DFT results

1. ScHfZr3 in Cm, monoclinic, (001) biaxial strain, ε = +0.8%: r2SCAN lowest Γ-point phonon frequency excluding acoustic modes (imaginary reported as negative) 83.83 cm^-1
2. PtSi in P4/nmm: PBEsol lowest Γ-point phonon frequency excluding acoustic modes (imaginary reported as negative) 99.28 cm^-1
3. Na2TlInBr4 in P2/m, monoclinic, ε_[100] = +3%, uniaxial: r2SCAN lowest Γ-point phonon frequency excluding acoustic modes (imaginary reported as negative) 30.17 cm^-1
4. TiTa2Nb3 in P4/mmm: HSE06 lowest Γ-point phonon frequency excluding acoustic modes (imaginary reported as negative) 47.09 cm^-1
5. MgHf2In in Fm-3m, cubic: PET-OMAD-S (machine-learned potential) lowest Γ-point phonon frequency excluding acoustic modes (imaginary reported as negative) 108.1 cm^-1
6. SrMgCu2Hg2 in P-3m1, trigonal: PBEsol lowest Γ-point phonon frequency excluding acoustic modes (imaginary reported as negative) 51.68 cm^-1
7. Hf2Sn2PtS10 in P-3m1: r²SCAN+rVV10 lowest Γ-point phonon frequency excluding acoustic modes (imaginary reported as negative) 14.88 cm^-1
8. InAlTe3 in Cc, monoclinic: r2SCAN lowest Γ-point phonon frequency excluding acoustic modes (imaginary reported as negative) 37.62 cm^-1
9. CaN2Cl2 in C2/m, monoclinic, (001) biaxial strain, ε = +1.6%: r²SCAN+D3(BJ) lowest Γ-point phonon frequency excluding acoustic modes (imaginary reported as negative) 37.74 cm^-1
10. AgAlS2 in P-4m2, at 1 GPa: r2SCAN lowest Γ-point phonon frequency excluding acoustic modes (imaginary reported as negative) 63.65 cm^-1, mean clamped-ion dielectric constant 5.287, directionally averaged long-wavelength refractive index 2.300, optical anisotropy Δn (n_e − n_o) 0.138; vs lab value: AgAlS2 (chalcopyrite, I-42d) at ambient pressure: refractive index 2.3
11. Sc3SiC in Pm-3m, cubic: HSE06 lowest Γ-point phonon frequency excluding acoustic modes (imaginary reported as negative) 178.9 cm^-1
12. B2NSb in R3m, rhombohedral: PBEsol lowest Γ-point phonon frequency excluding acoustic modes (imaginary reported as negative) -192.1 cm^-1